HSE06 on r²SCAN geometries run on amorphous In-Zn oxide (In:Zn = 2:1), O atom (bonded to 1 In and 2 Zn; 3.73 Å from the defect) at an O vacancy holding one H (charge +1; as H on metal; the missing O was bonded to 4 In; nearest metals In at 2.1 Å, In at 2.2 Å, In at 2.4 Å, In at 2.8 Å and Zn at 3.7 Å) (remark: such values missed their lab check; a learned potential made the glass; the structure isn't a minimum in HSE06) finished: ¹⁷O quadrupole coupling constant (C_Q) = 4.48 MHz
r²SCAN on PBEsol geometries run on TiSi (titanium monosilicide) [#62], random vacancies on the Si sublattice, 6.2 per 100 lattice sites, or 12% of the Si sites, begun with parallel moments (remark: this functional tends to overestimate metals' moments; relaxed without spin) finished: density of states at the Fermi level = 0.58 states/(eV atom)